First-principles data

| Formula | Case | Functional | Remark | Result |
|---|---|---|---|---|
| interstitial H near the interface of amorphous SiO2 on amorphous InGaZnO4 (model 2) | 3.5 Å into the amorphous InGaZnO4 from interface 2, bonded to 1 O at charge +1, bonded to 1 Ga + 1 In at charge -1 | HISS | one site in one model; one charge is only metastable; a charge may be bound only by the small cell; its depth differs with its charge; the same calculation in HSE06 missed its lab check | ε(+1/0) − E_VBM, a-InGaZnO4 7.46 eV |
| In on Al's site near the interface of amorphous Al2O3 on amorphous InGaZnO4 | 0.2 Å into the amorphous InGaZnO4 from interface 1, at a site bonded to 5 O | TASK | one site in one model; a metastable level in HSE06; the same calculation in HSE06 missed its lab check | ε(+2/+1) − E_VBM, a-InGaZnO4 0.15 eV |